Computed values

crystal & case & method & remark & energy relative to 4 perovskite CaZrO3 + 1 rock-salt CaO [meV per formula unit] \\
\hline
Ruddlesden–Popper (RP) compound Ca5Zr4O13 & stress-free & PBEsol & not checked against measurements & 207.9 \\